Calculated properties

Calculations on the reaction cyclo[C(CC)CHCHCHCHCH]* + O* → cyclo[C(CC)CCHCHCHCH]* + OH* on Mo(111) with RPBE//rev-vdW-DF2 (remark: not checked against measurements) yield a reaction energy (each species adsorbed separately) of 0.13 eV. Calculations on a Zn atom (bonded to 4 O; 2.52 Å from the defect) at interstitial H (charge +1; as a hydroxyl; nearest metals Zn at 2.5 Å, In at 2.6 Å, In at 2.9 Å, In at 3.1 Å and Ga at 3.2 Å) in non-crystalline In–Ga–Zn oxide with [In]:[Ga]:[Zn] = 4:2:3 with DFT-r2SCAN (remark: not checked against measurements; a learned potential made the glass; without the cell's charged background, about 0.2 eV higher per unit of positive charge; with the core hole its sign may differ) yield an initial-state Zn 1s binding-energy shift (relative to its element's mean in the defect-free film) of 0.69 eV and an initial-state Zn 1s binding-energy shift (relative to the same atom without the defect) of 0.17 eV. Calculations on α-cristobalite SiO2(101) with 4.9 single silanols per nm² with PBEsol ΔSCF on r²SCAN+rVV10 geometries (remark: its lab check passed, but had no case like this) yield a core-level Si 2p3/2 binding energy (interior line, about 4 Å deep, from the vacuum level, calibrated to one measured line) of 108.40 eV and a core-level O 1s binding energy (interior line, about 4 Å deep, from the vacuum level, calibrated to one measured line) of 537.94 eV. Calculations on the gas-phase dissociative ionization e⁻ + AlH3(py) → AlH3⁺ + pyridine + 2 e⁻ (py: pyridine) with B2GP-PLYP-D3(BJ)//ωB97X-D3(BJ) (remark: not checked against measurements) yield a thermochemical threshold energy at 0 K of 11.59 eV. With LAK ΔSCF on r²SCAN geometries, we obtain for a Zn atom (neighbours O at 2.03, 2.04, 2.07 and 2.22 Å; H at 1.71 Å; nearest metal Zn at 3.08 Å; 1.71 Å from the defect) at interstitial H (charge -1; as H on metal; nearest metals Zn at 1.7 Å, In at 1.9 Å, Zn at 2.6 Å, Zn at 3.4 Å and Ga at 3.4 Å) in amorphous InGaZnO4 (remark: not checked against measurements; a learned potential made the glass; usually not the lowest form at this charge; without the cell's charged background, about 0.2 eV higher per unit of positive charge) a core-level Zn 2p binding-energy shift (relative to its element's mean in the defect-free film) of 0.01 eV. With DFT-r2SCAN, we obtain for an In atom (neighbours O at 2.12, 2.13, 2.15, 2.16 and 2.20 Å; nearest metal Zn at 3.05 Å; 2.19 Å from the defect) at an O vacancy (charge +2; the missing O was bonded to 1 In, 1 Ga and 2 Zn; nearest metals In at 2.2 Å, Zn at 2.6 Å, Zn at 2.8 Å, Ga at 2.9 Å and Zn at 3.0 Å) in amorphous In-Ga-Zn oxide (In:Ga:Zn = 5:1:6) (remark: not checked against measurements; a learned potential made the glass; the structure isn't a minimum in HSE06; without the cell's charged background, about 0.2 eV higher per unit of positive charge; with the core hole its sign may differ) an initial-state In 1s binding-energy shift (relative to its element's mean in the defect-free film) of 0.61 eV and an initial-state In 1s binding-energy shift (relative to the same atom without the defect) of 0.69 eV. With r²SCAN-D4//ωB97X-D3(BJ), we obtain for the gas-phase ion-pair formation e⁻ + Sn(NHMe)(NEtMe) → Sn(NEtMe)⁻ + NHMe⁺ (rearranged) + e⁻ (remark: not checked against measurements) a thermochemical threshold energy at 0 K of 8.12 eV. With r²SCAN + SOC + Boltzmann transport with a constant mean free path, we obtain for cubic lutetium dodecaboride [Fm-3m, No. 225] (structure optimized with r2SCAN) (remark: not checked against measurements) a transverse orbital magnetoresistance Δρ/ρ (averaged over three axes, with field times mean free path at 100 T nm) of 0.31 %, a transverse orbital magnetoresistance Δρ/ρ (averaged over three axes, with field times mean free path at 1000 T nm) of 14 %, a longitudinal orbital magnetoresistance Δρ/ρ (averaged over three axes, with field times mean free path at 100 T nm) of 0.14 % and a longitudinal orbital magnetoresistance Δρ/ρ (averaged over three axes, with field times mean free path at 1000 T nm) of 5.1 %. Calculations on the binding of F⁻ to [ScF(H2O)5]²⁺ in aqueous solution to form [ScF2(H2O)4]⁺ and H2O with ωB97M-V/SMD//B3LYP-D4 with no outer waters (remark: this method missed its lab check; the method's mean absolute error on like measurements is 8.1 log units) yield a log10 of the binding constant at 25 °C of 21.5 and a standard Gibbs energy of reaction at 25 °C of -122.6 kJ/mol. Calculations on the reaction SiF2N(CH3)2* → N(CH3)2* + SiF2* on Si-terminated MnP-type RhSi(011) (axes b < a < c) with rev-vdW-DF2 yield a N-Si distance in the transition state (breaking bond) of 2.78 Å, a magnitude of the transition state's imaginary frequency (rigid slab) of 97 cm-1, a net Bader charge on the adsorbate in the transition state of -0.30 e and a zero-point correction to the forward barrier of -0.05 eV. With r²SCAN on r²SCAN+rVV10 geometries, we obtain for an F atom (bonded to C; one of 3 alike) of intact adsorbed CF3COOH on hydroxylated α-Al2O3(0001) surface with 15.3 bridging OH groups per nm² (coverage 0.73 × 10¹⁴ cm⁻²) (remark: partly dissociated, with a bond stretched by over 18%) a Bader charge of F (ground state) of -0.66 e, a Bader charge of F (with the core hole, counting its charge) of 0.08 e and an adsorbate's gain of Bader electrons with the core hole (which overstates the charge transfer) of 0.07. Calculations on Cd on Al's site at the intrinsic stacking fault on (111) in cubic aluminum arsenide [F-43m, No. 216] (q = -1) with DFT-r2SCAN (remark: not checked against measurements) yield a segregation energy (on the site nearest the fault plane, negative if bound, from the side of the polar fault on which the guest's energy is lower) of -0.003 eV and a segregation energy (on the lowest site near the fault, negative if bound, from the side of the polar fault on which the guest's energy is lower) of -0.016 eV. Calculations on dissociation of adsorbed Al(CH3)ClF into Al(CH3)F* and Cl* on Al-terminated Al3Ta(110) with harmonic transition-state theory on r²SCAN+rVV10//rev-vdW-DF2 (remark: the same calculation in rev-vdW-DF2 missed its lab check on barriers) yield a log10 of the forward rate constant in s⁻¹ (200 °C) of 5.9, a log10 of the forward rate constant in s⁻¹ (300 °C) of 7.1, a log10 of the forward rate constant in s⁻¹ (400 °C) of 7.8, a log10 of the backward rate constant in s⁻¹ (300 °C, per site at unit coverages) of 11.6 and a log10 of the reaction probability per collision from the gas (300 °C) of 0.0. Calculations on the gas-phase reaction GaEt3 → GaEt2 + Et with r²SCAN-D4//PBE0-D3(BJ) (remark: not checked against measurements) yield a bond dissociation enthalpy at 298 K of 265.5 kJ/mol. Calculations on α-ThSi2-type lanthanum disilicide [I41/amd, No. 141] with RPBE (remark: not checked against measurements) yield an electron-phonon coupling constant λ of 0.570, a transport electron-phonon coupling constant λ_tr (along a) of 0.561, a transport electron-phonon coupling constant λ_tr (along c) of 0.540 and a logarithmic average phonon energy ω_log of 18.6 meV. Calculations on Si-Ge bond breaking by F⁻(aq) in SiGe modeled as a Si(GeH3)3-GeH3 cluster (microsolvated by 3 extra waters, 1 mol/L etchant, associative route) with ωB97M-V/SMD//B3LYP-D4 (remark: this method missed its lab check; the change with temperature is unreliable; ωB97M-V's barriers for Ge and SiGe are far above those from measured etch rates) yield a Gibbs energy barrier at 80 °C (largest rise from the reactants or any minimum reached first) of 114.7 kJ/mol and a log10 of the Eyring rate per bond in s⁻¹ (80 °C, 1 mol/L of etchant) of -4.1. With HSE06 on r²SCAN+rVV10 geometries, we obtain for Ba-substituted perovskite SrTiO3 (2 Ba on Sr sites per 8 formula units) (space group Cm, single quasi-random configuration, relaxed stress-free cell) (remark: not checked against measurements) a calculated band gap of 3.48 eV. With ωB97M-V//ωB97X-D3(BJ), we obtain for gaseous Si(NCO) (name: (isocyanato)silicon) a Si 3p share of the extra electron's orbital in the relaxed anion of 91 % and a root-mean-square radius of the extra electron's orbital in the relaxed anion of 2.1 Å. With B2GP-PLYP-D3(BJ)//ωB97X-D3(BJ), we obtain for gaseous PEt (name: ethylphosphorus) (remark: not checked against measurements) a vertical ionization energy of 8.85 eV, an adiabatic ionization energy of 8.14 eV, a vertical electron affinity of 0.59 eV, an adiabatic electron affinity of 0.67 eV and an anion vertical detachment energy of 0.66 eV. Calculations on trigonal lanthana [P-3m1, No. 164] (A-type structure, in tension along [10-10], other stresses relaxed) with HSE06 on r²SCAN geometries (remark: the same calculation in r2SCAN missed its lab check) yield an ideal tensile strength (estimated at r2SCAN's peak strain) of 12.5 GPa. With LAK on r²SCAN geometries, we obtain for InGaZnO4 (R3m) with Ge on 11.1% of the In sites (1.4×10²¹ cm⁻³) (crystal with Ga and Zn in separate layers, periodic array of neutral dopants, at the undoped r2SCAN lattice, no spin-orbit coupling) (remark: not checked against measurements) a number of free electrons per dopant of 1. Calculations on a C atom (bonded to 3 H and O; one of 3 alike) of gaseous trimethoxy(methyl)silane (SiMe(OMe)3) (isolated gas-phase molecule) with r²SCAN ΔSCF on r²SCAN+rVV10 geometries yield a core-level C 1s binding energy (from the vacuum level, calibrated to one measured line) of 292.20 eV, a core-level C 1s binding-energy shift (relative to C bonded to 4 H in gaseous CH4) of 1.36 eV, an initial-state part of the C 1s shift (relative to C bonded to 4 H in gaseous CH4) of 1.75 eV and a final-state (screening) part of the C 1s shift (relative to C bonded to 4 H in gaseous CH4) of -0.39 eV. With DFT-r2SCAN, we obtain for an O atom (bonded to 4 In at 2.09 to 2.39 Å) in a-InGaO (In:Ga = 3:1) (pristine, quenched model 1) (remark: such values missed their lab check; a learned potential made the glass) a quadrupole coupling C_Q of ¹⁷O of 3.03 MHz and a field-gradient asymmetry η of 0.48. Calculations on Ni(tmeda)Cl2 adsorbed on Ni/Si-terminated NiSi(111) precovered with 2.6 Si per nm² (1.54 nm² cell, tmeda: tetramethylethylenediamine) with rev-vdW-DF2 (remark: an adsorbed state may be short-lived) yield a net Bader charge on the adsorbate of -0.49 e, a work function change on adsorption of -1.25 eV and a highest harmonic wavenumber of the adsorbate of 3058 cm-1. Calculations on P substituting for O in monoclinic hafnia [P21/c, No. 14] (at the O site with 3 Hf neighbors (average distance 2.08 Å), spin moment 1 μB in the +2 charge state and 0 μB in the +1 charge state, with the +1 charge state in a metastable structure) with DFT-HSE06 (remark: it has rearranged away from the named sites; one charge is never the lowest (negative U); such values missed their lab check) yield an emission width at 0 K (electron capture at charge +2) of 0.50 eV. With HSE06-D3(BJ)//r²SCAN+rVV10, we obtain for the etch reaction CuCl2(s) + 2 NMe3(g) → CuCl2(NMe3)2(g) of bulk solid CuCl2 [C2/m] (remark: only r2SCAN+rVV10 has a lab check's verdict) an overall reaction energy per atom removed of -0.25 eV. With PBE0-D3(BJ)//ωB97X-D3(BJ), we obtain for the gas-phase dissociation SiH2Me2 → SiH2Me + CH3 (remark: not checked against measurements) a bond dissociation energy at 0 K of 3.69 eV. With RPBE, we obtain for the jump of one host Al atom into a neighboring Al vacancy in cubic PdAl [P213, No. 198] (3.01 Å hop along (-0.19, 0.31, 0.5) in fractional coordinates) (remark: not checked against measurements) an energy barrier of 0.91 eV. With ωB97M-V/C-PCM//B3LYP-D4, we obtain for acid hydrolysis of the B-O bond in B(OH)2-OSi(OH)3 (a borosilicate glass cluster model) with H3O⁺ in aqueous solution (no further explicit waters, etchant at 1 mol/L, associative path) (remark: this method missed its lab check; with so few waters the separated reactants lie too high, so the etchant seems too reactive) a Gibbs energy barrier at 25 °C (largest rise from the reactants or any minimum reached first) of 73.1 kJ/mol and a log10 of the Eyring rate per bond in s⁻¹ (25 °C, 1 mol/L of etchant) of 0.0. With DFT-PBEsol, we obtain for interstitial Ti in HfZrO4 [Pc] (an ordered alloy, in the lowest form on its migration path) (remark: depends on the cell's size; a rival form or path lies close; not checked against measurements) a relaxation volume (charge +2, Fermi level at the valence band top) of 15.6 Å³ and a relaxation volume (charge +2, Fermi level at the conduction band bottom) of 20.1 Å³. With ωB97X-D3(BJ), we obtain for gas-phase ligand exchange between SiCl4 and AlH(CH3)2 to form SiHCl3 and Al(CH3)2Cl a transition-state entropy at 298 K and 1 bar (relative to the separated reactants, singlet path, step 1 of 2) of -166.1 J/(mol K) and a zero-point contribution to the transition-state enthalpy (relative to the separated reactants, singlet path, step 1 of 2) of 6.4 kJ/mol. With PBE0-D3(BJ)//ωB97X-D3(BJ), we obtain for the gas-phase ion-pair formation e⁻ + Mo(CO)2(PMe3) → Mo(CO)(PMe3)⁻ + CO⁺ + e⁻ (remark: not checked against measurements; a ground state's spin is unsure) a thermochemical threshold energy at 0 K of 16.14 eV.